Calculated properties

When strontium molybdate (space group P21/c, #14) is calculated with HISS, the calculated widest gap near the Fermi level is 6.783 eV and the calculated gap between filled and empty levels is 6.783 eV.
When Cu9YZr2 (space group R-3m, #166) is calculated with HSE06 (remark: doubtful: the average over energy may be far from the value at the Fermi level itself, and can even change the other way), the density of states within about 0.4 eV of the Fermi level is 0.500 states/eV per atom.
We ran r2SCAN on Cs5F2H4K (space group C2/m, #12) (remark: doubtful) and found that its electron effective mass is 0.71 m_e.
We ran HSE06 on neutral antisite tellurium on the bismuth sublattice (TeBi) in a sheet of BiSiTe3 (30-atom cell) and found that its calculated widest gap near the Fermi level is 1.122 eV, its net spin moment of the cell is 1 μB and its largest spin moment on one atom is 0.333 μB.